Simulation summary

- Ga<sub>2</sub>InMn<sub>9</sub> (P-62m, no. 189), ε<sub>biax</sub> = +2% in the (0001) plane: PET-OMat-S (machine-learned potential) V/N 13.2 Å³/atom
- Ga<sub>5</sub>InP<sub>3</sub>As<sub>3</sub> (P3m1, no. 156): PET-OMat-S+D3(BJ) (machine-learned potential) V/N 22.4 Å³/atom
- HgCdK<sub>2</sub>I<sub>6</sub> (P4/mmm, no. 123), pressurized to 4.5 GPa: PET-MAD-S 1.6 (machine-learned potential) V/N 36.2 Å³/atom
- Al<sub>2</sub>ZnNiZr<sub>2</sub> (C2/m, no. 12), ε<sub>biax</sub> = -2% in the (001) plane: PBEsol V/N 16.1 Å³/atom
- NbVO<sub>4</sub> (Pmma, no. 51), ε_[010] = -3%, uniaxial: MACE-MPA-0 (machine-learned potential) V/N 18.6 Å³/atom
- GeSi<sub>4</sub>C<sub>7</sub> (P-6, no. 174): PBE+D3(BJ) V/N 12.8 Å³/atom
- K3TeF (Pm-3m): PBE+D3 (remark: doubtful) V/N 28.9 Å³/atom
- NiRuSi<sub>2</sub> (P2<sub>1</sub>, no. 4), ε_[001] = -1.6%, uniaxial: MACE-MPA-0+D3(BJ) (machine-learned potential) V/N 11.7 Å³/atom
- SnAg (R-3m, no. 166): r2SCAN V/N 21.9 Å³/atom
- AgHf<sub>2</sub> (I4/mmm, no. 139): LDA V/N 19.1 Å³/atom
- Bi<sub>2</sub>In<sub>2</sub>Pd<sub>3</sub>Co<sub>3</sub> (Pmm2, no. 25): PET-OMat-S (machine-learned potential) V/N 18.7 Å³/atom
- Si<sub>2</sub>GeO<sub>6</sub> (C2, no. 5), ε<sub>biax</sub> = -1.5% in the (001) plane: PET-MAD-S 1.6 (machine-learned potential) V/N 12.7 Å³/atom